Calculated properties

Within r2SCAN meta-GGA, RhIrGaAl (No. 216) is found to have a mean atomic volume of 13 Å^3/atom.